Simulation summary

## β-Si3N4(0001) with 6.0 NH2 and 6.0 NH per nm², surface N atom (bonded to H and Si, and to Si of the adsorbate; donating an H bond to N; level with the adsorbate-free surface's top heavy atom) beside the adsorbed product of the step N-Si(SiCl3)Cl2* + H → N-Si(SiCl3)Cl* + HCl (earlier: Si2Cl6 binds at N-H and loses Cl as HCl; SiCl3 = trichlorosilyl), coverage 0.67 per nm²
HSE06 ΔSCF on r2SCAN+rVV10 geometries results
remark: its lab check passed, but had no case like this; the product may have lower forms
binding energy E_b of the nitrogen 1s level with respect to the vacuum level of the surface without adsorbates (calibrated to one measured line): 401.63 eV
binding energy offset of the nitrogen 1s photoemission peak from the substrate's own peak: 1.19 eV